YbBiCl6 [C2, No. 5]
functional: r2SCAN+rVV10
mean Bader basin volume (Yb): 13.8 Å³
mean Bader basin volume (Bi): 20.1 Å³
mean Bader basin volume (Cl): 33.3 Å³

MnGa3 [Pnma, No. 62]
functional: r²SCAN
mean Bader basin volume (Mn): 13.1 Å³
mean Bader basin volume (Ga): 16.8 Å³

BiRh2Te3 [P-3m1, No. 164]
functional: r2SCAN+rVV10
mean Bader basin volume (Bi): 26.1 Å³
mean Bader basin volume (Rh): 18.4 Å³
mean Bader basin volume (Te): 28.0 Å³

3R-MoS2 [R3m, No. 160]
functional: r2SCAN+rVV10
mean Bader basin volume (Mo): 12.4 Å³
mean Bader basin volume (S): 20.9 Å³

CsK2Sb2Br9 [P-3m1, No. 164]
functional: r2SCAN+rVV10
mean Bader basin volume (Cs): 40.3 Å³
mean Bader basin volume (K): 26.1 Å³
mean Bader basin volume (Sb): 19.7 Å³
mean Bader basin volume (Br): 40.6 Å³

Ba3MgSb2O9 [P63/mmc, No. 194]
functional: r²SCAN
mean Bader basin volume (Ba): 22.6 Å³
mean Bader basin volume (Mg): 4.7 Å³
mean Bader basin volume (Sb): 8.8 Å³
mean Bader basin volume (O): 13.9 Å³

Sr6ON2F3 [C2/m]
functional: r²SCAN
mean Bader basin volume (Sr): 19.6 Å³
mean Bader basin volume (O): 17.9 Å³
mean Bader basin volume (N): 21.5 Å³
mean Bader basin volume (F): 16.5 Å³

EuMnRhGe2 [I-4m2, No. 119]
functional: r²SCAN
mean Bader basin volume (Eu): 18.8 Å³
mean Bader basin volume (Mn): 13.1 Å³
mean Bader basin volume (Rh): 20.4 Å³
mean Bader basin volume (Ge): 19.9 Å³